1. Ga2RhMg3 (Immm): PBEsol lowest zone-center optical phonon frequency (negative if imaginary) 74.72 cm⁻¹
2. La5YAg4 (P4/mmm): SevenNet-0 (machine-learned potential) lowest zone-center optical phonon frequency (negative if imaginary) 16.06 cm⁻¹
3. Cd6S2Se3Te (P31m): MACE-MPA-0 (machine-learned potential) lowest zone-center optical phonon frequency (negative if imaginary) 36.24 cm⁻¹
4. Al3Cu3Ni (R3m): PBEsol lowest zone-center optical phonon frequency (negative if imaginary) 63.62 cm⁻¹
5. SnMoO4 (I41md): PBEsol (remark: not the ground state) lowest zone-center optical phonon frequency (negative if imaginary) 117.7 cm⁻¹
6. HgMgTe2 (P3m1): PBEsol lowest zone-center optical phonon frequency (negative if imaginary) 25.84 cm⁻¹
7. PtIrTi (P63/mmc): PBEsol lowest zone-center optical phonon frequency (negative if imaginary) 77.00 cm⁻¹
8. Ru2NaKO6 (C2/c): MACE-MPA-0 (machine-learned potential) (remark: not the ground state; doubtful: it relaxed to a cell whose proportions differ from the given one's by over 8%) lowest zone-center optical phonon frequency (negative if imaginary) 55.50 cm⁻¹